Q: What does r2SCAN give for AgBiW2O8 [I-4]?
A: The formation energy from the elements is -1.9 eV per atom.

Task: estimate the r2SCAN+rVV10 result for SnSeS [P63mc].
Answer: formation energy from the elements -0.5 eV per atom

Q: What does r2SCAN+U give for Ac2NiMnO6 [R-3]?
A: The formation energy from the elements is -2.8 eV per atom.

Task: estimate the PBE result for Mn6Nb6Ge [R-3m].
Answer: formation energy from the elements -0.1 eV per atom

Q: What does r2SCAN give for V5B3C [Cmcm]?
A: The formation energy from the elements is -0.7 eV per atom.

Task: estimate the r2SCAN result for SbPO4 [Fddd].
Answer: formation energy from the elements -2.0 eV per atom

Task: estimate the r2SCAN+rVV10 result for CrGe3Te2 [R-3m].
Answer: formation energy from the elements -0.2 eV per atom

Q: What does r2SCAN give for AlCrO7As [P-1] (NSP calculation)?
A: The formation energy from the elements is -2.0 eV per atom.